Computed values

| formula | space group | case | theory | remark | result |
|---|---|---|---|---|---|
| reaction Ru(C2H5)Cp(CO)2* → Ru(C2H5)Cp(CO)* + CO* on Ru(10-15) precovered with 8.9 NH per nm² | - | A = 1.69 nm² | optB88-vdW//rev-vdW-DF2 | the same calculation in rev-vdW-DF2 missed its lab check on clean surfaces' barriers | intrinsic activation energy of the surface step, from the adsorbed reactant 0.37 eV; E_TS − E(gas-phase reactant) -1.18 eV |
| c-Si | - | platinum–bismuth complex (Pt_Si–Bi_Si), charge state +1 | r2SCAN | such values missed their lab check; the ground state's spin is unsure; one k-point can split like atoms by about 0.3 eV; the frozen core may make Si's shifts 10 to 20% too large | initial-state Si 2p core-level binding-energy shift relative to the perfect crystal, averaged over 2 atoms 4.8 Å from the defect center 0.18 eV; initial-state Si 2p BE shift vs. pristine bulk (one atom, 5.0 Å from defect center) 0.20 eV |
| HfN | #225 | freestanding (100) thin film (t = 1.13 nm), 5 atomic layers thick, [011] transport direction, T = 300 K | PBEsol on rescaled r2SCAN geometries | not checked against measurements | conductance per unit width in the ballistic limit 14.1 G₀/nm; ballistic Landauer conductance per cross-sectional area G/A 0.971 ×10¹⁵ S/m²; conductance per unit cross section relative to bulk in the ballistic limit 0.830; σ/σ_bulk in the constant relaxation time approximation with τ = τ_bulk 0.711 |
| 4H-SiC | P63mc | vacancy of Si next to interstitial F, 4H polytype, charge -3, Cs symmetry | PBEsol at r2SCAN's lattice | - | length of the defect's F-C bond 1.408 angstrom |
| zinc-blende InP | #216 | diffusion of interstitial zirconium, path: the lowest for long-range travel, charge +4 | r2SCAN | this method missed its lab check | lowest eigenvalue of the saddle-point elastic dipole tensor relative to the orientation-averaged ground state (positive for lattice expansion) -4.7 eV; intermediate principal value of the saddle-point elastic dipole tensor relative to the orientation-averaged ground state (positive = expansive) 3.7 eV; largest principal value of the saddle-point elastic dipole tensor relative to the orientationally averaged ground-state dipole tensor (positive for lattice expansion) 3.7 eV |
| gaseous MgI(OH) | - | name: hydroxoiodomagnesium | binary-encounter-Bethe (BEB) theory on G0W0 levels//ωB97X-D3(BJ) | not checked against measurements | electron kinetic energy at the ionisation cross-section peak (E_peak) 58 eV |
| reaction Rh(MeCp)(chd)* + O* → Rh(cyclo[C(CH2)CHCHCHCH])(chd)* + OH* on Rh(111) precovered with 7.6 O per nm² | - | 1.57 nm² cell, chd: 1,3-cyclohexadiene | r2SCAN+rVV10//rev-vdW-DF2 | the same calculation in rev-vdW-DF2 missed its lab check on clean surfaces' barriers; includes a transfer of charge that depends on the cell, and is probably overstated; the layer has a lower arrangement that the search missed; the layer rearranges into a higher form than its reference, and a lower one may exist; the search may have missed a lower arrangement of the layer; the slab's lower magnetic state isn't used | energy barrier measured from the isolated adsorbed reactants 1.06 eV |
| TiN | Fm-3m | ordered alloy with Hf on 1 of 8 Ti sites, neutral Ti7HfN8 cell of symmetry Fm-3m, in tension along [100], other stresses relaxed | PBEsol | not checked against measurements; earlier instabilities weren't tested; the pure host has one before its peak | ideal strength in tension (first peak of the true stress vs. strain curve) 34.5 GPa; ε_eng at peak tensile stress 13.7 %; change in ideal tensile strength relative to the pure host -2.9 % |
| a free-standing (-101) film of 8 cation layers cut from monoclinic (P21/c) HfO2 | - | with 5 H2O taken up on each face per 35 Å² cell | r2SCAN+rVV10 | the same calculation in HSE06 missed its lab check; some molecules are loosely bound and turn easily; sensitive to the arrangement of H; the k-mesh can miss a band edge | IP (bulk VBM, average of both sides) 5.95 eV |
| interstitial H near the interfaces of the Si(110)/SiO2/HfO2 stack | - | 1.8 Å into the amorphous SiO2 from interface 1, the upper (110) face of Si against SiO2, bonded to 1 O at charge +1, bonded to 1 Hf + 1 Si at charge -1 | HSE06 | one site in one model; the H stays a proton, with its electrons on the stack's own atoms | M_tot (spin) for charge state 0 1 μ_B; nearest-neighbor distance of the H atom, to O, charge state 0 0.963 angstrom; IAO partial charge on H (charge state 0) 0.39 e; largest local magnetic moment by Hirshfeld analysis, on Si, charge state 0 0.51 μ_B |
| free-standing single-layer hexagonal BN | - | one impact of a neutral 25 eV Ar atom, incident along the normal, on a line that passes 0.71 Å from B at the top and 0.73 Å from N at the top, slab at 0 K | r2SCAN molecular dynamics | not checked against measurements; one trajectory, not a mean | kinetic energy of the scattered Ar 1.08 eV; scattered Ar energy normalized to its incident energy 4.3 %; θ_out of reflected Ar w.r.t. the surface normal 20 deg; θ_scat of reflected Ar (measured from the incident direction) 160 deg |
| gaseous SnMeI3 | - | name: triiodo(methyl)tin | binary-encounter-Bethe (BEB) theory on G0W0 levels//ωB97X-D3(BJ) | not checked against measurements | total ionisation cross section σ_ion for 70 eV electrons 23.2 Å²; total ionisation cross section σ_ion for 100 eV electrons 21.2 Å²; total ionisation cross section σ_ion for 200 eV electrons 15.3 Å²; total ionisation cross section σ_ion for 500 eV electrons 8.35 Å²; total ionisation cross section σ_ion for 1000 eV electrons 4.91 Å² |
| Si-rich a-SiN:H with 13 at.% H (Si52N56H16 model) | - | one NH3 molecule | transition-state theory on rev-vdW-DF2 on r2SCAN+rVV10 geometries | not checked against measurements; the glass is a bond-switching model; may hold only below about 10^5 Pa; for the intact gas, which may also react with the glass; uncertain by an order of magnitude or more; a real film may be far more permeable; in some cells the gas only turns or shifts at the saddle, or a lower path may be missing, or the gas reacts beyond the saddle, or one of the path's saddles is unconfirmed, so the barrier may be too low | dilute-gas permeability at 25 °C (log10 of the value in mol/(m s Pa), median of 5 cells) -74.8 |
| interstitial H near the interface of amorphous Al2O3 on SnO(001) | - | depth of 4.9 Å in amorphous Al2O3 from interface 2, 1 O neighbor(s) in charge state +1, 2 Al neighbor(s) in charge state -1 | r2SCAN+rVV10 | one site in one model; one charge is only metastable; its depth differs with its charge; the same calculation in HSE06 missed its lab check | defect transition level (+1/-1) above E_V of SnO 0.10 eV; defect transition level (0/-1) above E_V of SnO -1.10 eV |
| gaseous PO2Cl | - | name: chlorodioxophosphorus | G0W0@ωB97X-D3(BJ)//ωB97X-D3(BJ) | not checked against measurements | BE of occupied level 10 (levels counted from the highest, degeneracies grouped) 27.7 eV; BE of occupied level 11 (levels counted from the highest, degeneracies grouped) 31.5 eV; BE of occupied level 12 (levels counted from the highest, degeneracies grouped) 33.0 eV |
| amorphous In-Zn oxide (In:Zn = 1:2) | - | O atom (bonded to 1 In and 3 Zn at 2.03 to 2.17 Å), defect-free, quenched sample 5 | r2SCAN with semicore states | such values missed their lab check; a learned potential made the glass; the sign means little, as η is near 1 | nuclear quadrupole coupling constant C_Q of ¹⁷O 3.22 MHz |